PBEsol run on GaN: GaN with 1 C, 1 Si and 2 H added, and 1 Ga removed, in charge state +2, structure f59906 finished: energy from the start = -4.45 eV
PBEsol run on SiC: 4H-SiC with 1 B and 1 N added, and 1 C removed, structure cd8cce finished: energy from the start = -1.76 eV
r²SCAN run on Si: silicon with 3 Si removed, in charge state −1, structure de127c finished: energy from the start = -1.35 eV
PBEsol run on InSe: monolayer InSe with 1 F and 2 O added, structure 5e0612 finished: energy from the start = 0.45 eV
PBEsol run on GaSb: GaSb with 2 Si added, and 1 Ga and 2 Sb removed, in charge state −2, structure 3c06ac finished: energy from the start = -0.36 eV
PBEsol run on Ge: the Ge(001) surface with 1 Cl, 1 Ge, 1 S and 2 H added, structure eb63f7 finished: energy from the start = -2.49 eV
r²SCAN run on HfO2: the (−111) surface of monoclinic HfO2 with 3 O and 2 H added, structure bb1f90 finished: energy from the start = -2.25 eV
PBEsol run on ZrO2: monoclinic ZrO2 with 2 Al and 1 O added, and 2 Zr removed, in charge state −1, structure b271d2 finished: energy from the start = -0.45 eV
PBEsol run on Cu: the Cu(111) surface with 1 Cl, 2 O and 1 H added, structure d97da7 finished: energy from the start = -0.68 eV
PBEsol run on TiN: the TiN(001) surface with 2 Cl and 1 H added, and 1 Ti removed, structure 287b42 finished: energy from the start = -1.84 eV
PBEsol run on SiO2: α-quartz with 1 F, 1 N and 3 H added, in charge state −1, structure 32fa68 finished: energy from the start = -0.76 eV
PBEsol run on Al2O3: α-Al2O3 with 1 C and 1 N added, and 1 Al and 2 O removed, structure b8d946 finished: energy from the start = -1.02 eV